First-principles data

Cs4(N3)(OCN)3 [Pm]
functional: DFT-HSE06
theoretical band gap: 5.39 eV

LiMgBO3 [P213]
functional: DFT-r2SCAN
formation energy: -2.64 eV per atom

monoclinic Sr₄N₂Te [P2/m, monoclinic]
functional: r2SCAN+rVV10
formation energy: -1.05 eV per atom

Li2GeWO6 [R3]
functional: r2SCAN+rVV10
theoretical band gap: 3.29 eV

hexagonal Pt₂HgBi [P-6m2, hexagonal]
functional: DFT-r2SCAN
magnetic moment per atom: 0.00 Bohr magnetons per atom

cubic Sr₂TiGeO₆ [Fm-3m, cubic]
functional: r2SCANh
volume: 11.3 Å³ per atom

triclinic ZnP₂S₃ [P-1, triclinic]
functional: r2SCAN+rVV10
magnetic moment per atom: 0.00 Bohr magnetons per atom

monoclinic Li₃YBi₂Se₂S₄ [C2/m, monoclinic]
functional: r2SCAN+D4
theoretical E_P at the smallest direct gap: 2.09 eV
theoretical absorption onset relative to the band gap: 0.19 eV

Hg2SeBr2 [I-4m2]
functional: HSE06+D3
theoretical band gap: 1.31 eV

rhombohedral LiSiBO₄ [R-3, rhombohedral]
functional: r2SCAN+rVV10
magnetic moment per atom: 0.00 Bohr magnetons per atom

ZnTe [F-43m]
functional: r2SCAN+rVV10
total (electronic + ionic) dielectric constant used for polaron modeling: 10.3

rhombohedral Hg₂In₄SeS₇ [R3m, rhombohedral]
functional: DFT-r2SCAN
magnetic moment per atom: 0.00 Bohr magnetons per atom

orthorhombic HgSiSe₃ [C222₁, orthorhombic]
functional: r2SCAN+rVV10
volume: 26.9 Å³ per atom

cubic MgIr₄Al₃ [Im-3m, cubic]
functional: DFT-PBEsol
electrical resistivity at 300 K: 1.7 μΩ-cm

tetragonal NaCa₂Pd₃H₂ [P4/mmm, tetragonal]
functional: DFT-r2SCAN
magnetic moment per atom: 0.00 Bohr magnetons per atom

tetragonal CaY₂Se₄ [I-42d, tetragonal]
functional: DFT-r2SCAN
density ρ: 5.26 g cm⁻³
E_hull (compound itself excluded from the hull): 60 meV/atom
cohesive energy: 5.09 eV per atom
experiment: CaY2Se4 (Yb3Se4 type): density = 4.47 g/cm³ (X-ray)